Calculated properties

compound	case	functional	remark	result
hydroxylated α-cristobalite SiO2(101) (single silanols, 4.9 OH/nm²)	Hf atom (in C6H19HfN4; bonded to 3 N, and to 2 O of the surface) of the adsorbed product of the step O-Hf(NEtMe)3* + N2H4 → O-Hf(NEtMe)2(NHNH2)* + HNEtMe (earlier: Hf(NEtMe)4 binds at O-H and loses NEtMe as HNEtMe), surface concentration Γ = 0.61 nm⁻²	HSE06 ΔSCF on r²SCAN+rVV10 geometries	not checked against measurements; the product may have lower forms; less sure for a transition metal in a compound	core-level Hf 4f7/2 binding-energy shift (relative to Hf bonded to 4 N in gaseous Hf(NEtMe)4) 1.04 eV
pristine monoclinic HfO2(-111)	surface Hf atom (bonded to 6 O, and to N of the adsorbate; 0.9 Å below the adsorbate-free surface's top heavy atom; one of 3 alike) beside the adsorbed product of the step Hf(NMe2)4 → Hf(NMe2)3* + NMe2*, surface concentration Γ = 0.76 nm⁻²	PBEsol ΔSCF on r²SCAN+rVV10 geometries	its lab check passed, but had no case like this; the product may have lower forms; less sure for a transition metal in a compound	core-level Hf 4f7/2 binding-energy shift (relative to the substrate's own line) -0.04 eV